HSE12s predicts that kotulskite (PdTe) [P63/mmc] has a density of states within about 0.4 eV of the Fermi level of 0.412 states/eV per atom.
HSE12s predicts that ordered RbMg0.5Cd0.5F3(110) surface [Fm-3m] (6.0 Å film) has a computed band gap of 5.82 eV.
HSEsol gives Nb4InC2Se(11-20) surface [P-6m2] (6.5 Å film) a density of states within about 0.2 eV of the Fermi level of 0.496 states/eV per atom.
r²SCAN gives a Mo substitutional on Zr (site 1 of 2) in ScHfZr6 [P-6m2] (1 in 18) (remark: doubtful) a substitution energy of 1.13 eV.
GGA-PBEsol predicts that a Ni substitutional on Rh in C15 LuRh2 (1 in 16) has a substitution energy of 0.23 eV.
PET-OMAD-S (machine-learned potential) predicts that a neutral Sc vacancy defect (next to 8 Mg and 4 Sc) in Mg3Sc4Hf [P4/mmm] (32-atom cell, from the pure elements) has a defect formation energy of 1.41 eV.
r²SCAN+D4 gives hcp Ca a density of states within about 0.2 eV of the Fermi level of 1.208 states/eV per atom and a mean Fermi velocity of 4.007 10⁵ m/s.
HSE06 predicts that a W substitutional on Ti in Ti2GeN [P63/mmc] (1 in 16) has a density of states within about 0.4 eV of the Fermi level of 0.432 states/eV per atom.
GGA-PBEsol predicts that SrPbGe [Pnma] has a density of states within about 0.4 eV of the Fermi level of 0.544 states/eV per atom.
GGA-PBEsol predicts that Ca4Ag2AuBi [R-3m] has a density of states within about 0.4 eV of the Fermi level of 0.523 states/eV per atom, a shear modulus (Hill average) of 19.70 GPa, a Young's modulus (Hill average) of 51.54 GPa, an elastic constant C11 of 77.55 GPa, an elastic constant C12 of 34.00 GPa and an elastic constant C13 of 28.99 GPa.
MACE-MPA-0 (machine-learned potential) predicts that a Zr substitutional on Ca in CaFeCoC2 [I-4m2] (1 in 5) has a substitution energy of 0.09 eV.
GGA-PBEsol predicts that a (100) slab of HgTlCl (about 9 Å thick (on the ordered crystal's own axes), with I for the outermost Cl) has an electron affinity of 4.11 eV.
r²SCAN+D4 predicts that CaCu4Zn2 [I4/mmm] has a volume of 14.4 Å³ per atom.
r²SCAN+SOC predicts that ordered Hf0.4Zr0.4Ti0.2N(110) surface [I4mm] (9.0 Å film) (remark: doubtful: it includes the strain energy of another functional's geometry) has a surface energy of 1.57 J/m².
LDA predicts that a neutral O vacancy defect (site 1 of 2) in Sr2AlNbO6 [I4/m] (40-atom cell, from the pure elements) (remark: doubtful: it includes the strain energy of another functional's geometry) has a defect formation energy of 6.94 eV.
r²SCAN predicts that a Ge substitutional on Al in Hf3Rh2CuGaAl2 [Cm] (1 in 6) (remark: doubtful: the average over energy may be far from the value at the Fermi level itself, and can even change the other way) has a density of states within about 0.4 eV of the Fermi level of 0.320 states/eV per atom.